Calculated properties

pristine W(110) compared with an amorphous Si₃N₄ surface carrying 4.3 NH₂ and 4.3 NH groups per nm², initial uptake of tetrakis(dimethylamido)hafnium after the inhibitor 3-hexyne (100 Pa; a layer with a one-molecule gap in each cell wherever it stays), P_prec = 10 Pa
functional: transition-state theory on r2SCAN+rVV10 (no better than guessing on published processes)
remark: this method missed its lab check on sticking probabilities; first steps on ideal surfaces, not a film's selectivity; one patch of a glass that a learned potential made; the slab has a lower form; this approach missed its lab check on selectivity; uptake on W(110) is rough
log10 of the uptake rate ratio of W(110) to Si₃N₄ at 150 °C: -6.6
log10 of the uptake rate ratio of W(110) to Si₃N₄ at 250 °C: -5.7
log10 of the uptake rate ratio of W(110) to Si₃N₄ at 350 °C: -4.9